First-principles data

- Sn5Ge2Si3 (R3m, No. 160): PBE volume 28.8 Å^3/atom